Simulation summary

Compound & Space group & Theory & Remark & E$_{form}$ [eV atom⁻¹] \\
\hline
HfNbO4 & I-4m2 & r2SCAN meta-GGA & - & -3.26 \\
Pb$_{3}$SnSe$_{3}$Te & Amm2, no. 38 & r2SCAN meta-GGA & - & -0.56 \\
Y$_{6}$Rh$_{2}$Al$_{5}$SnGe$_{4}$ & Amm2, no. 38 & r2SCAN+D3(BJ) & - & -0.95 \\
Ag$_{4}$Hg$_{5}$Al & P4/mmm, no. 123 & MACE-MPA-0 (machine-learned potential) & - & 0.09 \\
HfZrTiN$_{2}$ & Cm, no. 8 & DFT (PBEsol) & - & -1.63 \\
Sc$_{2}$CI$_{2}$ & P$\bar{3}$m1, no. 164 & DFT-LDA & doubtful: it includes the strain energy of another functional's geometry & -1.20 \\
Tl$_{2}$TaSCl$_{5}$ & I4mm, no. 107 & DFT (PBEsol) & - & -1.16 \\
TiZn$_{7}$ & Fm$\bar{3}$m, no. 225 & SevenNet-0 (machine-learned potential) & - & -0.11 \\
YSc$_{2}$Ge$_{4}$ & Immm, no. 71 & HSE06 hybrid DFT & - & -0.75 \\
ordered Sn$_{0.25}$Si$_{0.75}$O$_{2}$ & C2, no. 5 & DFT-LDA & doubtful: it includes the strain energy of another functional's geometry & -2.65 \\
MnFe$_{3}$N$_{4}$ & Pc, no. 7 & MACE-MPA-0 (machine-learned potential) & - & -0.13 \\
Na$_{5}$InF$_{8}$ & I$\bar{4}$, no. 82 & PET-MAD-S 1.6 (machine-learned potential) & - & -2.93 \\
LiNiI4 & P2/m & r2SCAN-L & doubtful: it includes the strain energy of another functional's geometry & -0.68 \\
naldrettite (Pd$_{2}$Sb) & - & r2SCAN+SOC & - & -0.44 \\
VCu$_{3}$ & Pm$\bar{3}$m, no. 221 & DFT (PBEsol) & - & 0.26 \\
Li$_{3}$SbO$_{4}$ (lithium orthoantimonate) & I4/mmm, no. 139 & SevenNet-l3i5 (machine-learned potential) & - & -1.80 \\